bismuth selenide iodide (Pnma); HSE06+SOC; undoped carriers of each sign (900 K) 6.2e+16 per cm³
Zr$_2$CuGe$_4$ (Cmcm); r2SCAN+SOC (remark: The undoped crystal's own electrons and holes change the coefficient by 10 μV/K or more up to 10²¹ per cm³ at 300 K, up to 10²¹ at 600 K and up to 10²¹ at 900 K, and the second set's often at heavier doping and lower temperature too. Those values hang on the overlap, and on giving electrons and holes the same relaxation time); undoped carriers of each sign (300 K) 3.7e+21 per cm³; undoped carriers of each sign (600 K) 3.7e+21 per cm³; undoped carriers of each sign (900 K) 3.8e+21 per cm³
Zr$_3$Pd$_4$Bi$_2$Sb$_2$ (I$\bar{4}$2m); r2SCAN+SOC (remark: The undoped crystal's own electrons and holes change the coefficient by 10 μV/K or more up to 10¹⁸ per cm³ at 600 K and up to 10¹⁹ at 900 K, and the second set's often at heavier doping and lower temperature too. Those values, of which some even have their sign reversed, hang on the gap, and on giving electrons and holes the same relaxation time. HSE06 gives these bands a gap of 0.58 eV); undoped carriers of each sign (300 K) 1.6e+15 per cm³; undoped carriers of each sign (600 K) 5.6e+17 per cm³; undoped carriers of each sign (900 K) 6.3e+18 per cm³
Cd3Se2S (Cc); HSE06+SOC; undoped carriers of each sign (900 K) 1.2e+15 per cm³
ScSnSe$_3$ (Cmc2$_1$); HSE06+SOC; undoped carriers of each sign (300 K) 1.7e+21 per cm³; undoped carriers of each sign (600 K) 1.7e+21 per cm³; undoped carriers of each sign (900 K) 1.7e+21 per cm³
Ag$_2$HgGeTe$_3$Se (Cm); HSE06+SOC; undoped carriers of each sign (300 K) 1.3e+15 per cm³; undoped carriers of each sign (600 K) 2.1e+17 per cm³; undoped carriers of each sign (900 K) 1.9e+18 per cm³
Ca2GeSe3 (Immm); HSE06+SOC; undoped carriers of each sign (900 K) 1.7e+15 per cm³
SrP$_3$ (C2/m); r2SCAN+SOC (remark: The undoped crystal's own electrons and holes change the coefficient by 10 μV/K or more up to 10¹⁹ per cm³ at 300 K, up to 10²⁰ at 600 K and up to 10²⁰ at 900 K, and the second set's often at heavier doping and lower temperature too. Those values hang on the gap, and on giving electrons and holes the same relaxation time. r2SCAN can close a real gap. HSE06 gives these bands a gap of 0.31 eV); undoped carriers of each sign (300 K) 2.9e+18 per cm³; undoped carriers of each sign (600 K) 1.1e+19 per cm³; undoped carriers of each sign (900 K) 2.6e+19 per cm³
ordered Cd$_{0.8}$Zn$_{0.2}$O (I4); r2SCAN+SOC (remark: The undoped crystal's own electrons and holes change the coefficient by 10 μV/K or more up to 10¹⁹ per cm³ at 300 K, up to 10²⁰ at 600 K and up to 10²⁰ at 900 K, and the second set's often at heavier doping and lower temperature too. Those values, of which some even have their sign reversed, hang on the gap, and on giving electrons and holes the same relaxation time. r2SCAN usually makes a gap too narrow. HSE06 gives these bands a gap of 1.05 eV); undoped carriers of each sign (300 K) 3.5e+17 per cm³; undoped carriers of each sign (600 K) 7.1e+18 per cm³; undoped carriers of each sign (900 K) 2.3e+19 per cm³
Ba$_2$LaSnS$_5$ (Cmc2$_1$); HSE06+SOC; undoped carriers of each sign (300 K) 1.9e+21 per cm³; undoped carriers of each sign (600 K) 1.9e+21 per cm³; undoped carriers of each sign (900 K) 1.9e+21 per cm³
Bi2Se2S (R3m); HSE06+SOC; undoped carriers of each sign (300 K) 2.9e+15 per cm³; undoped carriers of each sign (600 K) 4.8e+17 per cm³; undoped carriers of each sign (900 K) 4.2e+18 per cm³
LaAgSnTe$_3$ (P2$_1$/m); HSE06+SOC; undoped carriers of each sign (600 K) 1.1e+15 per cm³; undoped carriers of each sign (900 K) 8.4e+16 per cm³